DFT results

According to rVV10, Br substituting for Se (site 2 of 3) in Pt5Se6Te4 (P-1) (1 in 12) has a substitution energy of 0.1 eV.
According to SevenNet-l3i5+D3(BJ) (machine-learned potential), a Zr_Ta center in GeO8ScSiTa (I-4m2) (1 out of 4) has a substitution energy of -0.2 eV.
According to r2SCAN meta-GGA, a Nb_Zr center (8-fold site) in Pt3Zr5 (P63/mcm) (1 out of 20) has a substitution energy of 0.2 eV.
At the HSE06 hybrid DFT level, a Ti_Sc center (next to 1 As, 3 P and 2 S) in As2P3SSc6 (P-1) (1 out of 18) (remark: doubtful: it includes the strain energy of another functional's geometry) shows a substitution energy of 1.7 eV.